First-principles data

amorphous SiO2 surface with 4.1 OH groups per nm², band of the bend of OH bonded to Si (mixed with the motion of the slab's own bonds; the lower in wavenumber of 2 such; one mode per cell) at the reacting site before the step O-H* + Si2Cl6 → O-Si(SiCl3)Cl2* + HCl (SiCl3 = trichlorosilyl), 1.5 nm² cell
functional: r²SCAN+rVV10
remark: not checked against measurements; one small patch, and a learned potential made the glass; less sure, as it couples to atoms that were held
out-of-plane IR intensity per cell: 20 km/mol